Crystal	Symmetry	Method	Remark	Formation energy referenced to the P4/nmm phases of BaCuTe₂ and PbCuTe₂ [meV/atom]
Ba₃Cu₄PbTe₈	#107	MACE-MPA-0 (machine-learned potential)	doubtful: the cell and its end members may not have kept one structure	-2.121